Computed values

According to GGA-PBE, indium gallium aluminum antimonide (In2Ga3AlSb6) in P3m1, #156 (under +3% shear between [1-100] and [11-20]) has a theoretical VBM–CBM gap of 0.00 eV.